Calculated properties

Crystal  Symmetry  System  Theory  Remark  Result
PdAl₂  Fm3̄m  Ca on the Pd site, 5% Ca  hybrid DFT (HSE06)  -  density of electronic states g(E) within roughly 0.4 eV on either side of the Fermi level 0.288 states/eV per atom
Sc₅FeZn₄  P4/mmm  Cd on the Zn site (next to 8 Sc and 6 Zn), 1 in 16  OFR2  -  density of electronic states g(E) within roughly 0.4 eV on either side of the Fermi level 0.763 states/eV per atom
Al5PAs4  Imm2  -  DFT-PBEsol  -  bulk elastic modulus 75 GPa
(112̄0) SrMgSe₂ surface  R3̄m  10.3 Å film  DFT (LDA)  -  E_vac − E_VBM 4.5 eV
ZrMnZn₂Cu₂  Imm2  -  DFT (r2SCAN)  -  volume 14 A^3/atom
Sc2TeSe  P-6m2  -  hybrid DFT (HSE06)  -  calculated E_gap 0.0 eV
(0001) Sc₆Sn₂O surface  P3̄m1  5.1 Å film  DFT (r2SCAN)  -  specific surface energy 1.3 J/m2
(010) HfPdSi surface  P2₁/m  5.8 Å film  rev-vdW-DF2  -  density of electronic states g(E) within roughly 0.2 eV on either side of the Fermi level 0.566 states/eV per atom
SnSeO5  C2/c  -  PBEsol+D3(BJ)  doubtful: it includes the strain energy of another functional's geometry  heat of formation -1.0 eV per atom
La6In2CO  Fm-3m  -  mBEEF  -  density of electronic states g(E) within roughly 0.4 eV on either side of the Fermi level 0.540 states/eV per atom
BaCrS₂  P4/nmm  -  HISS  doubtful  calculated E_gap 1.5 eV
In₃BiTe₂  I4/mmm  Sn on the In site (next to 4 Bi and 2 Te), 1 in 15  DFT (r2SCAN)  -  cell parameter a 4.435 angstrom; lattice constant c 18.62 angstrom; average nearest-neighbor distance at the 6-coordinate dopant site 3.157 angstrom; atomic volume change ΔΩ/Ω_0 0.346 %
Ta₂CoIrGe₂  Pmc2₁  -  OFR2  -  density of electronic states g(E) within roughly 0.4 eV on either side of the Fermi level 0.434 states/eV per atom
(110) Rh₂AgSi surface  P4/mmm  6.1 Å film  r2SCAN+SOC  -  work function φ 4.9 eV
(100) UCoP₂ surface  P4/nmm  3.7 Å film  BEEF-vdW  -  density of electronic states g(E) within roughly 0.2 eV on either side of the Fermi level 1.454 states/eV per atom; spin polarization near E_F 64.75 %; highest spin moment of any atom 2.163 μB
(110) Rb₅Cl₄I surface  I4/mmm  10.1 Å film  DFT-PBEsol  -  calculated E_gap 4.1 eV